DFT results

compound, symmetry, system, functional, result
Ge₇C, P4̄3m, "neutral carbon vacancy (V_C), supercell of 32 atoms, under carbon-rich conditions", r²SCAN, formation energy E_f 0.2 eV
ZrPd₄Zn₅, P4/mmm, "neutral palladium vacancy (V_Pd) (next to 5 Pd, 8 Zn and 1 Zr), 40-atom supercell, referenced to the pure elements", r2SCAN+SOC, formation energy E_f 1.6 eV
Sr₃Ga₃Al₂, P2₁/m, "neutral strontium vacancy (V_Sr) (15-fold site), supercell size: 32 atoms", GGA-PBEsol, mean outward displacement of first-shell atoms from the defect site -0.051 Å; max. displacement of host atoms 1.527 Å
MgSc₃Ir₂, P4/mmm, -, r²SCAN, lattice constant a 3.128 Å; length of lattice vector c 11.85 Å